First-principles data

crystal  space group  functional  result
Cl6CsVZn  C2  r2SCAN+U+rVV10  cesium electric field gradient (V_zz) -8.39 ×10²¹ V/m²; Cs-site field-gradient asymmetry parameter 0.05; Cs quadrupolar coupling constant C_Q (absolute value) 0.696 MHz; Cs NQR frequency ν_NQR (highest line) 0.149 MHz; zinc electric field gradient (V_zz) 1.08 ×10²¹ V/m²; Zn-site field-gradient asymmetry parameter 0.13
In4Rh2Ru  I4/mmm  r2SCAN meta-GGA  E_form -0.37 eV per atom
AgF3Pd  P21/m  HSE06 hybrid DFT  computed E_g 2.22 eV
GeKSe3Y  P21/m  r2SCAN+rVV10  electron band mass 0.40 m_e